First-principles data

| Crystal | Symmetry | System | Theory | Remark | Result |
|---|---|---|---|---|---|
| Sr2MgTe3 (strontium magnesium telluride) | P-3m1 | - | GGA-PBEsol | - | bulk modulus 40 GPa |
| nickel titanate (NiTiO3) | R32 | - | GGA-PBEsol | not the ground state; doubtful | hole mass (harmonic mean over directions) 3.938 m_e |
| Ni8PdAu3 intermetallic | P-6m2 | - | EAM (force field) | - | volume 13.1 Å³/atom |
| Zn3HgSSe3 | Cm | +1.2% biaxial strain in the (001) plane | PET-OMat-S (machine-learned potential) | - | volume 24.6 Å³/atom |
| Sr4Ag6AlGa intermetallic | Fmm2 | - | GGA-PBEsol | - | formation energy -0.26 eV/atom |
| SrPtH4 (strontium platinum hydride) | Immm | +3.38% shear strain between [001] and [100] | HISS | - | electron effective mass 0.30 m_e |
| Te2O2SeS | Pm | +2% biaxial strain in the (001) plane | rev-vdW-DF2 | doubtful: it relaxed to a cell whose proportions differ from the given one's by over 8% | calculated smallest direct gap 1.173 eV |
| Mg2SnBeSe4 | C2/m | - | HSE06 hybrid DFT | - | calculated smallest direct gap 1.913 eV |